{"formula": "amorphous Ga-Zn-O with Ga:Zn = 1:5", "case": "Zn atom (with a share of the trapped electrons; neighbours O at 2.01 and 2.04 Å; H at 1.77 Å; nearest metal Ga at 2.41 Å; 1.25 Å from the defect) at an O vacancy with one H 2.3 Å away (charge -1; as H on metal; the missing O was bonded to 1 Ga and 3 Zn; the metals nearest to the vacant site are Zn at 1.3 Å, Ga at 1.5 Å, Zn at 2.0 Å, Zn at 2.4 Å and Zn at 3.5 Å)", "xc": "HSE06 on r2SCAN geometries", "remark": "such values missed their lab check; a learned potential made the glass; metals trap two of the electrons, and in HSE06 such forms are almost never as stable as charge +1", "electric quadrupole interaction constant C_Q(⁶⁷Zn) [MHz]": -16.0, "quadrupolar asymmetry parameter ηQ": 0.42}
{"formula": "a Ga vacancy near the interface of HfO2 on GaAs(110)", "case": "3.3 Å into the GaAs from interface 2, the lower (110) face of GaAs against HfO2, at a site bonded to 4 As", "xc": "HISS", "remark": "one site in one model; the defect moves or rebonds away from this site; a broken-symmetry spin state; the same calculation in HSE06 missed its lab check", "defect effective U parameter centered on charge state 0 [eV]": -0.87}
{"formula": "alpha-quartz SiO₂", "case": "Sn atom occupying a Si lattice site paired with a H interstitial, in its lowest form at each charge", "xc": "HSE06", "remark": "the supercell may bias an open shell's anisotropy; not checked against measurements", "Fermi level above EV at which the stable charge state changes between +1 and 0, for a hydrostatic volume change of -1.5% [eV]": 4.205, "Fermi level above EV at which the stable charge state changes between +1 and 0, for a hydrostatic volume change of +1.5% [eV]": 4.061, "(+1/0) charge transition level above the VBM at -2% biaxial strain in the (001) plane [eV]": 4.318, "(+1/0) charge transition level above the VBM at +2% biaxial strain in the (001) plane [eV]": 3.919, "defect level E(+1/0) − Ev in the most stable orientation, uniaxially stressed along [100] to -1% strain [eV]": 4.185, "defect level E(+1/0) − Ev in the most stable orientation, uniaxially stressed along [100] to +1% strain [eV]": 4.089}
{"formula": "bare Mo(110)", "case": "S atom (bonded to 4 Mo of the surface) of adsorbed atomic S, coverage 0.89 per nm²", "xc": "PBEsol ΔSCF on r2SCAN+rVV10 geometries", "remark": "not checked against measurements", "EB(S 2p3/2) + Φ(adsorbate-free surface) − EB(S 2p3/2 of S bonded to 2 H in gas-phase H₂S) [eV]": -3.66}
{"formula": "amorphous In-Ga-Zn oxide (In:Ga:Zn = 1:1:2)", "case": "Zn atom (neighbours O at 2.03, 2.03, 2.05 and 2.15 Å; H at 1.76 Å; nearest metal Zn at 2.75 Å; 1.76 Å from the defect) at interstitial H (charge -1; as H on metal; nearest metals Zn at 1.8 Å, Zn at 1.8 Å, Zn at 2.5 Å, Zn at 2.7 Å and In at 3.0 Å)", "xc": "HSE06 ΔSCF on r2SCAN geometries", "remark": "not checked against measurements; a learned potential made the glass; usually not the lowest form at this charge; without the cell's charged background, about 0.2 eV higher per unit of positive charge", "Zn 2p XPS binding energy shift vs. the mean over Zn atoms in the defect-free film [eV]": -0.28}
{"formula": "cubic SiC", "sg": "No. 216", "case": "C interstitial atom at the C core of the edge-type Lomer dislocation, Burgers vector 1/2⟨110⟩, line along ⟨110⟩, glide plane (001), core structure: 5/7 ring, one defect per 12.3 Å of line", "xc": "HSE06 on r2SCAN geometries", "remark": "the same calculation in r2SCAN missed its lab check in Si; may be much too strong, as the cell's other dislocations add to the shear; the crystal between the cell's cores is strongly sheared", "Eb to the dislocation (q = +1, Eb > 0 attractive) [eV]": 2.77, "Eb to the dislocation (q = +2, Eb > 0 attractive) [eV]": 2.78, "Eb to the dislocation (q = 0, Eb > 0 attractive) [eV]": 3.24}
{"formula": "monoclinic ZrO2", "sg": "P21/c", "case": "N on O's site next to Sc on Zr's site, charge -1, spin 1/2, on the O site with 4 Zr at a mean 2.21 Å, about C1 symmetry, nucleus: O with 3 Zr at 2.05 to 2.18 Å, 2.83 Å from the atom with the most spin", "xc": "r2SCAN on HSE06 geometries", "remark": "this charge is never the stable one", "¹⁷O CQ [MHz]": -0.51, "spin-up minus spin-down electron count in the atom's Voronoi cell [electrons]": 0.031}
{"formula": "the gas-phase ion-pair formation e⁻ + CrO2(OiPr)2 → CrO(OiPr)2⁺ + O⁻ + e⁻", "xc": "r2SCAN-D4//ωB97X-D3(BJ)", "remark": "not checked against measurements; the double hybrid and the other functionals disagree", "thermochemical threshold at 0 K [eV]": 11.33}
{"formula": "the reaction CH3OH* → CH2OH* + H* on Ir(211) precovered with 1.6 (EtCp) per nm²", "case": "1.82 nm² cell", "xc": "optB88-vdW//rev-vdW-DF2", "remark": "the same calculation in rev-vdW-DF2 missed its lab check on clean surfaces' barriers; the barrier may be too high, as the path starts above the reactants' lowest state; any barrier to entering the layer is left out", "Ea,app (from the gas-phase reactant) [eV]": -0.24}
{"formula": "bare Pt(111) surface", "case": "ordered monolayer of the amine C4H11N (R-NH2 → RNH2*, R = butyl)", "xc": "r2SCAN+rVV10 on rev-vdW-DF2 geometries", "remark": "this kind of calculation missed its lab check", "energetically most favorable coverage on a per-molecule basis (out of 3.75, 4.28 and 5) [molecules/nm²]": 3.75}
{"formula": "unsupported (111) nanosheet comprising 5 cationic layers of c-HfO₂ (Fm-3m)", "case": "with 2 × (O replaced by 2 F) on each face per 44 Å² cell", "xc": "one-shot HSE06 on r2SCAN+rVV10 orbitals and geometries", "remark": "not checked against measurements", "total energy of the corresponding bulk phase relative to the bulk m-phase (P21/c) [meV per cation]": 238.1}
{"formula": "isolated Nb_ad on H:Si(100)-(2×1) (one Si–H bond per dimer atom)", "case": "including any reaction with the surface", "xc": "PBEsol", "remark": "the same calculation in r2SCAN+rVV10 missed its lab check; an atom lies within the surface; it reacts with the surface, and a lower structure may well be missing; the program warned about an electronic state", "adatom binding energy Eb, free-atom reference (positive = bound) [eV]": 5.39}